Within DFT-r2SCAN, InGa3Al2As2Sb4 (C2, #5) (remark: doubtful: the cell and its end members may not have kept one structure) is found to have a mixing enthalpy with respect to F222 In2AlAsSb2 and F222 Ga2AlAsSb2 of 4.343 meV per atom.
Within DFT-HSE06, a (110) film of aluminum antimonide (AlSb) (about 13 Å thick, with P for the outermost Sb) is found to have a valence band maximum below the vacuum level of 5.3 eV.
The (11-20) facet of Hf2Zr2C3N (R-3m, #166) (6.5 Å film) was studied in r²SCAN+rVV10, where its electronic DOS in a window of about ±0.2 eV centered on the Fermi energy equals 0.305 states/eV per atom.
Within DFT-PBE, PtNiSi (platinum nickel silicide) (I-4m2, #119) is found to have an electronic DOS in a window of about ±0.2 eV centered on the Fermi energy of 0.516 states/eV per atom and a mean magnitude of the group velocity on the Fermi surface of 5.553 10⁵ m/s.
Within TPSS, GeSi2N4 (Cc, #9) is found to have a calculated widest band gap in the vicinity of the Fermi level of 3.151 eV and a calculated HOMO-LUMO gap of 3.151 eV.
Within LAK, platinum on the gold site (site 2 of 2) in potassium tetrachloroaurate(III) (KAuCl4) (P21/c, #14) (1 in 4) (remark: doubtful: it includes the strain energy of another functional's geometry) is found to have a substitution energy of -0.1 eV.
A neutral Cs vacancy (6-fold site) in cubic Cs3AlF6 (Fm-3m) (40-atom cell, from the pure elements) was studied in DFT-PBEsol (remark: doubtful: the cells may differ in a second way, such as a distortion that only some of them made, so their differences needn't come from the stated change), where its E_form equals 5.4 eV.
Within DFT-r2SCAN, a neutral Al vacancy in A15 Nb3Al (Pm-3n) (32-atom cell) is found to have an electronic DOS in a window of about ±0.4 eV centered on the Fermi energy of 1.211 states/eV per atom.
Within DFT-r2SCAN, Hf4CN3 (Pm-3m, #221) is found to have a volume of 12 Å³ per atom.
Within PBEsol+D3(BJ), silicon on the phosphorus site (next to 4 Ga) in Ga5AlP6 (gallium aluminum phosphide) (C222, #21) (1 in 12) (remark: doubtful: it includes the strain energy of another functional's geometry) is found to have a substitution energy of 1.7 eV.
Within PET-MAD-S 1.6 (machine-learned potential), the (010) facet of Ge5Si (Imm2, #44) (18.2 Å film, hydrogen-capped) is found to have an excess energy per unit surface area vs. the bulk and free H2 molecules of 0.443 J/m^2.
Bismuth on the zirconium site in SZO (SrZrO3) (Imma, #74) (1 in 6) was studied in PET-OMat-S+D3(BJ) (machine-learned potential), where its substitution energy equals 8.0 eV.